Computed values

[optB88-vdW//rev-vdW-DF2] the reaction Mo(NH3)Cl4* → MoCl4* + NH3* on Mo/N-terminated β-Mo2N(001) (remark: the same calculation in rev-vdW-DF2 missed its lab check; only an estimate, as no saddle converged): forward activation barrier from the adsorbed reactant = 1.14 eV
[ωB97M(2)//PBE0-D3(BJ)] gas-phase reaction SiCl2(CH3)2 → SiClCH3 + CH3Cl (remark: not checked against measurements): heat of reaction, ΔH, at 298 K = 367.3 kJ mol⁻¹
[scalar-relativistic r2SCAN] Cu + In system (two neutral atoms in free space), lowest state found, φ defined by V(r) = (Z_1Z_2e²/4πε_0r)φ(r) (remark: not checked against measurements): ratio of the interatomic potential to the unscreened nuclear Coulomb repulsion at 0.3 Å = 0.130, ratio of the interatomic potential to the unscreened nuclear Coulomb repulsion at 0.35 Å = 0.102, ratio of the interatomic potential to the unscreened nuclear Coulomb repulsion at 0.4 Å = 0.0810, ratio of the interatomic potential to the unscreened nuclear Coulomb repulsion at 0.45 Å = 0.0657, ratio of the interatomic potential to the unscreened nuclear Coulomb repulsion at 0.5 Å = 0.0522, ratio of the interatomic potential to the unscreened nuclear Coulomb repulsion at 0.6 Å = 0.0331
[r2SCAN on r2SCAN+rVV10 geometries] silanol-terminated SiO2 (α-cristobalite, (101) face) with 4.9 single ≡Si–OH sites per nm², intact adsorbed Ti(OEt)4, coverage 0.61 × 10¹⁴ cm⁻²: E_vac(with adsorbate) − E_vac(without adsorbate) = -0.25 eV
[a collision-limit estimate on r2SCAN-D4//PBE0-D3(BJ)] gas-phase reaction COF2 → COF + F (remark: not checked against measurements): upper-bound log10 k(p→∞) at 200 °C, with k in s⁻¹ = -37.5, upper-bound log10 k(p→∞) at 300 °C, with k in s⁻¹ = -27.9, upper-bound log10 k(p→∞) at 400 °C, with k in s⁻¹ = -21.1
[HSE06] monoclinic HfO2 [P2_1/c], As at the O position, O site in a shell of 4 Hf, mean radius 2.20 Å, charge states +3 and +2 with net moments of 0 μB and 1 μB respectively, the +2 state being metastable (remark: it has rearranged away from the named sites; one charge is never the lowest (negative U)): (3+/2+) defect level above the top of the valence band = 3.81 eV, (3+/2+) defect level below the bottom of the conduction band = 1.91 eV
[r2SCAN on r2SCAN+rVV10 geometries] bare wurtzite ZnO(10-10), O atom (in ClMoO2; bonded to Mo) of the adsorbed product of the step MoO2Cl2 → MoO2Cl* + Cl*, coverage 0.75 per nm² (remark: the product may have lower forms; less sure, as electrons probably drifted into a level that the hole pulls down): final-state partial charge on O from Bader analysis, including the charge of the core hole = -0.48 e, ΔN_Bader of the adsorbate (core-hole state minus ground state, overestimates charge transfer) = 0.50
[r2SCAN+rVV10] the 180° domain wall on (010) in polar orthorhombic (Pca21) ZrO2, with the tetragonal pattern reversed and the polar layers in register, which is locally Pbca, strained across the polar axis by 0% along a and +1.5% along b (remark: not checked against measurements): calculated band gap (of a single domain, on the supercell's k-mesh) = 4.39 eV, calculated band gap (with the walls, on the supercell's k-mesh) = 4.27 eV, valence band maximum relative to that of a single domain = -0.01 eV, CBM relative to the single-domain CBM = -0.12 eV
[ωB97M-V//ωB97X-D3(BJ)] the gas-phase ligand exchange In(CH3)3 + SiH2Cl2 → InH(CH3)2 + SiHCl2CH3 (remark: not checked against measurements): reaction enthalpy ΔHr (298 K) = -41.4 kJ mol⁻¹, Gibbs free energy of reaction at 100 °C and 1 bar = -39.1 kJ mol⁻¹, Gibbs free energy of reaction at 200 °C and 1 bar = -39.2 kJ mol⁻¹, Gibbs free energy of reaction at 300 °C and 1 bar = -39.4 kJ mol⁻¹, Gibbs free energy of reaction at 400 °C and 1 bar = -39.7 kJ mol⁻¹
[binary-encounter-Bethe (BEB) theory on Hartree-Fock orbitals with an ωB97M-V threshold] gaseous TaF5(CO), name: carbonylpentafluorotantalum (remark: not checked against measurements; its ionization threshold is unsure; Hartree-Fock's electronic state may differ from DFT's): 200 eV total electron ionisation (EI) cross-section = 9.45 Å², 500 eV total electron ionisation (EI) cross-section = 6.37 Å², 1000 eV total electron ionisation (EI) cross-section = 4.09 Å²
[r2SCAN] glassy Ga2O3, H atom (neighbours Ga at 1.64 Å (which has 4 O), Ga at 1.79 Å (4 O); nearest O at 2.51 and 2.60 Å) at an O vacancy holding two H (charge +2; as one H on metal and a hydroxyl; the missing O was bonded to 3 Ga; nearest metals Ga at 1.8 Å, Ga at 1.8 Å, Ga at 2.6 Å, Ga at 3.1 Å and Ga at 3.5 Å) (remark: such values missed their lab check, which had only other elements; a learned potential made the glass): ²H C_Q = 0.086 MHz, quadrupolar asymmetry = 0.16
[LC-ωPBE-D3(BJ)/SMD//B3LYP-D4] aqueous-phase scission of the aluminum–nitrogen bond in Al(OH)2(H2O)-NHAl(OH)2(H2O) (a molecular model for AlN) by the H2PO4⁻ ion, microsolvated by 3 extra waters, 1 mol/L etchant, metal binds the entering ligand first (remark: this method missed its lab check; includes the metal's uptake of water; the metal may hold too few waters; forms with a further bridge, which can be much lower, were left out): ΔG(separated reactants → reactant complex) at 25 °C = -22.3 kJ mol⁻¹, ΔG_TS1 relative to the sum of the isolated reactants (Al–O bond making, T = 25 °C) = 4.0 kJ mol⁻¹, relative free energy of the pre-cleavage intermediate carrying a new non-aqua ligand on the metal (25 °C, sum of isolated reactants set to zero) = -42.8 kJ mol⁻¹, free energy of the second transition state (Al–N bond breaking) relative to the isolated reactants at 25 °C = 6.6 kJ mol⁻¹, ΔG of the product complex vs. separated reactants (25 °C) = -76.8 kJ mol⁻¹
[r2SCAN with semicore states] amorphous InGaZnO4 cooled from the melt at 270 K/ps, Ga atom (bonded to 5 O at 1.85 to 2.12 Å), pristine, quenched model 8 (remark: such values missed their lab check; a learned potential made the glass): ⁷¹Ga C_Q = -31.5 MHz
[B2GP-PLYP-D3(BJ)//ωB97X-D3(BJ)] gaseous Al(O)H, name: hydridooxoaluminium (remark: not checked against measurements): vertical ionization potential = 10.05 eV, adiabatic ionization potential = 9.82 eV, adiabatic electron affinity = 0.94 eV, vertical electron detachment energy of the anion = 1.56 eV
[r2SCAN + Boltzmann transport with a constant mean free path] Pt2Al [Pnma], r2SCAN structure, axes b < a < c (remark: this method missed its lab check; a component's sign depends on the scattering that is assumed; the bands' parts of the mean Hall coefficient nearly cancel, so unequal scattering could change even its sign): ordinary low-field Hall coefficient RH for B ∥ a at 295 K (negative for electrons) = 1.20 ×10⁻¹⁰ m³/C, ordinary RH at 295 K (H ∥ b, low-field limit, negative if electron-like) = 2.64 ×10⁻¹⁰ m³/C, 295 K low-field ordinary Hall coefficient (B along c, electrons negative, holes positive) = -0.614 ×10⁻¹⁰ m³/C, ordinary RH at 295 K (low-field limit, directional average, negative if electron-like) = 1.07 ×10⁻¹⁰ m³/C
[r2SCAN] the C54 TiSi2(001) / 4 atomic planes of bcc Ta(110) / bcc Mo(110) junction, listed from the bottom up, matched at 6:15:16 surface cells, strained by up to 4%, each crystal's close-packed rows turned from the last one's by 1° then 0°, with a the shortest axis and c the longest (remark: an idealized interface): interlayer spacing at the Ta/top Mo interface = 2.34 Å, min. Ta-Mo bond distance (Ta to top Mo) = 2.72 Å